r²SCAN gives Sc substituting for Ti in TiTaSi4 in C2 (1-in-5 replacement) a D(E) averaged from about 0.4 eV below to about 0.4 eV above E_F of 0.353 states/eV per atom.